First-principles data

When Ga3AlP4 [R3m] (uniaxial [0001] strain of -0.8%) is calculated with PBEsol, the lattice constant a is 3.856 Å, the lattice constant c is 37.41 Å, the density is 3.723 g/cm³, the mean distance to the nearest neighbour is 2.348 Å, the shortest distance from Al to its first shell of neighbours is 2.354 Å and the longest distance from Al to its first shell of neighbours is 2.356 Å.